First-principles data

At the r2SCAN level, CoNiPd (I4mm) shows a ⟨V$_{Bader}$⟩(Co) of 10.7 Å³, a ⟨V$_{Bader}$⟩(Ni) of 11.2 Å³ and a ⟨V$_{Bader}$⟩(Pd) of 14.7 Å³.

According to HSE06, Cs$_6$SnCl$_8$ (R$\bar{3}$) has a computed band gap E$_g$ of 4.73 eV.